DFT results

Compound	Space group	Case	Functional	Remark	Result
Li6Sb2SeS5	P1	-	GGA-PBEsol	-	formation enthalpy -0.92 eV/atom
Zn3S2Se	R3	bismuth substituting for zinc (site 2 of 4), sublattice concentration 1/12	RPBE	-	total spin magnetic moment of the cell 0.994 μ_B; maximum local spin moment 0.232 μ_B
Ga3PAs2	P3m1	neutral arsenic vacancy (site 2 of 2), simulation box of 24 atoms	PBEsol0	doubtful: the step to a band edge, which was taken from another method's bands, may not hold here	theoretical energy separation between the highest filled and lowest empty states 0.000 eV
Pb6Sn4Se3STe6	C2	-	DFT-LDA	-	mean atomic volume 29.2 Å³/atom